PET-OMat-S (machine-learned potential) run on cubic Mg3HgTe4 (P-43m), uniaxial [001] strain of -1.5% finished: volume = 35.0 Å³/atom
HSE03 run on tetragonal Ni2CuAl (P4/mmm) finished: density of states within about 0.2 eV of the Fermi level = 0.194 states/eV per atom, mean Fermi velocity = 5.924 10⁵ m/s
optB88-vdW run on orthorhombic Zr2Pd (Fmmm) finished: calculated band gap = 0.00 eV
GFN1-xTB (tight binding) run on cubic Ga3AlN4 (P-43m), uniaxial [001] strain of +1.6% finished: volume = 12.8 Å³/atom
DFT (r2SCAN) run on chalcopyrite ZnGeN2, ε_biax = +0.5% in the (001) plane finished: energy relative to the unstrained cell = 0.383 meV/atom, mean in-plane stress, positive in tension = 1.188 GPa
hybrid DFT (HSE06) run on tetragonal CaRhSn (P4/nmm) finished: volume = 23.2 Å³/atom
DFT (r2SCAN) run on trigonal SrBiAsO6 (P312), ε_biax = +1.2% in the (0001) plane (remark: without LO-TO splitting) finished: highest zone-center phonon frequency = 655 cm-1
LDA (VWN) run on NbIr2Pt (P4/mmm) finished: density of states within about 0.4 eV of the Fermi level = 0.563 states/eV per atom
HISS run on rhombohedral MgHg3ZnTe5 (R3m), pressure: 1.5 GPa finished: calculated band gap = 1.01 eV
DFT (LDA) run on triclinic SiGe3S4Se4 (P1) finished: volume = 24.1 Å³/atom
rVV10 run on orthorhombic Zr3Ti3Te4 (Amm2) finished: density of states within about 0.4 eV of the Fermi level = 0.842 states/eV per atom, shear modulus (Hill average) = 30.25 GPa, Young's modulus (Hill average) = 74.97 GPa, highest zone-centre vibration of the computed cell = 233.9 cm⁻¹, energy of mixing from Zr3Te2 and Ti3Te2 in the I4/mmm structure = 33.87 meV/atom, Poisson's ratio (Hill average) = 0.239
DFT (r2SCAN) run on rhombohedral ZrNb3C3 (R3m), pressure: 4.5 GPa (remark: doubtful: the average over energy may be far from the value at the Fermi level itself, and can even change the other way) finished: density of states within about 0.2 eV of the Fermi level = 0.623 states/eV per atom
r2SCAN+SOC run on tetragonal ScPt2Ag (I4/mmm) finished: volume = 16.4 Å³/atom
DFT-PBEsol run on trigonal BaZn2P2 (P-3m1), keeping the SrZn2P2 lattice finished: calculated band gap = 0.49 eV
HISS run on tetragonal Nb4Ru3Al (P4/mmm) finished: calculated band gap = 0.00 eV
hybrid DFT (HSE06) run on hexagonal GeC (P-6m2), ε_biax = -1% in the (0001) plane finished: calculated smallest direct gap = 2.637 eV